When a neutral Tl vacancy in Na2Tl5Ag3Mg2Hg2S14 (C222) (Tl-rich) is calculated with r2SCAN, the ΔEf is 2.4 eV.
When a neutral nitrogen vacancy defect in Li8Zr7N12 (lithium zirconium nitride) (C2/m) (in the nitrogen-rich limit) is calculated with r2SCAN, the ΔEf is 3.5 eV.
We ran r2SCAN on a neutral iron vacancy defect in Fe-Co-Pd compound FeCo2Pd3 (Cmmm) (in the iron-rich limit) and found that its ΔEf is 1.4 eV.
We ran r2SCAN on a neutral nitrogen vacancy defect in TiWN2 (titanium tungsten nitride) (P6_3/mmc) (in the nitrogen-rich limit) and found that its ΔEf is 0.9 eV.